DFT results

La5 O9 Y1 in Cm | PBEsol | a-axis lattice constant: 20.07 Å | cell parameter along the b axis: 3.872 Å | unit cell dimension c: 5.993 Å | ρ: 6.615 g/cm3 | average nearest-neighbor distance: 2.351 Å | β (conventional cell): 90.12 degrees
MnN in I4/mmm | PBEsol | density of states N(E) averaged over approximately EF ± 0.4 eV: 0.522 states/eV per atom | largest local spin magnetic moment μ_spin: 2.917 μB; vs experiment: MnN (θ, tetragonally distorted rocksalt, I4/mmm): ordered moment 3.3 μB (for Mn, 298 K, neutron powder diffraction)
Cd1 O10 Sn4 Zn1 in Amm2 | r²SCAN | a-axis lattice constant: 10.54 Å | cell parameter along the b axis: 3.939 Å | unit cell dimension c: 10.53 Å | ρ: 6.172 g/cm3 | average nearest-neighbor distance: 2.030 Å
Ba1 O6 Pb1 Sn1 Ti1 in Aem2 | LAK (remark: doubtful: it includes the strain energy of another functional's geometry) | ΔE relative to the Imm2 configuration: 2.490 meV per atom
Ca2 O6 Sn1 Ti1 in P4/mmm | rigid-ion Morse (force field) (remark: without LO-TO splitting) | highest phonon wavenumber at q = 0 (without LO–TO splitting): 836 cm^-1
K1 S2 Y1 in R-3m | PBE | lowest Γ-point phonon frequency excluding acoustic modes (imaginary reported as negative): 100.2 cm^-1
Fe1 Mn1 Ni3 Pt3 in P-4m2 | WC | density of states N(E) averaged over approximately EF ± 0.2 eV: 0.800 states/eV per atom | near-EF spin polarization: -17.24 % | largest local spin magnetic moment μ_spin: 3.308 μB
InGaS2, sheet, +2% biaxial strain in its plane | LDA (remark: doubtful) | E_vac − E_CBM: 4.56 eV
Au2 Br3 I3 K2 in Fmm2 | HSE06 | calculated minimum direct band gap: 0.910 eV
C, sheet, -1% uniaxial strain in its plane, at right angles to a shortest lattice vector | PBEsol | lowest Γ-point phonon frequency excluding acoustic modes (imaginary reported as negative): 873.3 cm^-1
Au1 Co1 Nb1 Y1 in Amm2 | WC | calculated energy band gap: 0.00 eV
Al1 Cu2 Ga1 O4 in P2/m, at 10 GPa | GW (G0W0 from PBE) | calculated minimum direct band gap: 2.698 eV
C15 CaAl2 in Fd-3m | PBEsol | ρ: 2.487 g/cm3 | average nearest-neighbor distance: 2.972 Å | a-axis lattice constant: 7.949 Å | ⟨d⟩ from the Ca site to its 16 NNs: 3.332 Å; vs experiment: density 2.405 g/cm³ (X-ray density), a = 8.035 Å (MgCu2 type)
wurtzite AlSb | PBEsol | a-axis lattice constant: 4.350 Å | unit cell dimension c: 7.158 Å | ρ: 4.212 g/cm3 | average nearest-neighbor distance: 2.668 Å | minimum first-shell distance around Sb: 2.668 Å | longest center-to-vertex distance in the Sb coordination polyhedron: 2.678 Å; vs experiment: AlSb (F-43m): density 4.26 g/cm³ (300 K)
As2 Ta1 in I4/mmm | MACE-MPA-0 (machine-learned potential) | B0: 155 GPa
Al2 O6 Sc1 Y1 in P-3m1, biaxial ε∥ = +2.4%, (10-10) plane | WC | calculated minimum direct band gap: 3.994 eV